GeSi$_{2}$As$_{3}$ (Cm, #8), (10$\bar{2}$) surface plane by r2SCAN+D4 -> surface energy σ 0.63 J/m^2
ScAl$_{7}$N$_{8}$ (Cm, #8), (010) surface plane by DFT-r2SCAN -> surface energy σ 3.23 J/m^2
HfZrN (Pmn2$_{1}$, #31), (130) surface plane by DFT-r2SCAN -> surface energy σ 2.28 J/m^2
La$_{3}$Pd$_{4}$Ga$_{4}$ (Immm, #71), (112) surface plane by DFT-r2SCAN -> surface energy σ 1.06 J/m^2
C6Te2F12 (P21/c), (111) surface by r2SCAN+rVV10 -> surface energy σ 0.13 J/m^2
Al$_{2}$GeTe (I$\bar{4}$2d, #122), (110) surface plane by DFT-r2SCAN -> surface energy σ 0.68 J/m^2
BaRh$_{3}$Sb$_{2}$ (C2/m, #12), (001) surface plane by DFT-r2SCAN -> surface energy σ 0.86 J/m^2
Sn$_{4}$P$_{3}$ (tetratin triphosphide) (R$\bar{3}$m, #166), (10$\bar{1}$7) surface plane by DFT-PBEsol -> surface energy σ 0.49 J/m^2
Ag$_{16}$Al$_{15}$SbTe$_{8}$Se$_{24}$ (P1, #1), (1$\bar{1}$0) surface plane by DFT-r2SCAN -> surface energy σ 0.37 J/m^2
LaAgSb$_{2}$ (P4/nmm, #129), (102) surface plane by DFT-r2SCAN -> surface energy σ 0.72 J/m^2
SrIr$_{2}$O$_{6}$ (Pnma, #62), (301) surface plane by DFT-r2SCAN -> surface energy σ 1.12 J/m^2
LaMg$_{2}$Ni$_{9}$ (R$\bar{3}$m, #166), (01$\bar{1}$2) surface plane by DFT-r2SCAN -> surface energy σ 1.82 J/m^2
WMoSi$_{4}$ (P4/mmm, #123), (101) surface plane by DFT-r2SCAN -> surface energy σ 2.31 J/m^2
ScZr$_{3}$N (Pm$\bar{3}$m, #221), (100) surface plane by DFT-PBEsol -> surface energy σ 1.65 J/m^2
anti-Th3P4-type Gd$_{4}$Sb$_{3}$, (211) surface plane by r2SCAN+rVV10 -> surface energy σ 1.16 J/m^2
HfAl (Pnma, #62), (102) surface plane by DFT-r2SCAN -> surface energy σ 1.92 J/m^2
half-Heusler ScNiSb (F-43m), (110) surface, no spin by DFT-r2SCAN -> surface energy σ 1.52 J/m^2
Bi4As3Te (Pm), (001) surface by r2SCAN+rVV10 -> surface energy σ 0.35 J/m^2
As4S4 (C2/c), (010) surface by r2SCAN+rVV10 -> surface energy σ 0.19 J/m^2
Rh2O3(II)-type ferric oxide, (100) surface plane by r2SCAN+U -> surface energy σ 1.16 J/m^2; vs experiment: Fe2O3 (haematite, R-3c): mean surface energy 1.357 J/m² (surface free energy in vacuo)
AgCd$_{2}$AlSe$_{4}$ (I$\bar{4}$2m, #121), (101) surface plane by r2SCAN+rVV10 -> surface energy σ 0.52 J/m^2
MgRh$_{2}$Ge (Fm$\bar{3}$m, #225), (221) surface plane by r2SCAN+rVV10 -> surface energy σ 1.80 J/m^2
Cu$_{2}$GeTe$_{2}$S (Cmc2$_{1}$, #36), (110) surface plane by r2SCAN+rVV10 -> surface energy σ 0.43 J/m^2
Tb$_{3}$ThC$_{2}$ (R$\bar{3}$m, #166), (0001) surface plane by vdW-DF3-opt2 -> surface energy σ 0.78 J/m^2